Calculated properties

At the HISS level, N-decorated O vacancy near the interface of amorphous Al2O3 on amorphous InGa3Zn2O8 (0.3 Å into the amorphous InGa3Zn2O8 from interface 1) (remark: one site in one model; shallow levels aren't counted; the passivant doesn't stay bonded at the defect; a nearby site is lower; a lower state of another sort isn't counted; includes a wider rearrangement of the stack; a more oxidized form may be more stable; its depth differs with its charge) shows a stable charge state at the VBM of amorphous InGa3Zn2O8 of 5 e.